First-principles data

Compound; Space group; Case; Method; Density of electronic states g(E) within roughly 0.2 eV on either side of the Fermi level [states/eV per atom]
Ge2HfNbO6; I4mm; pressurized to 6 GPa; DFT-r2SCAN; 0.261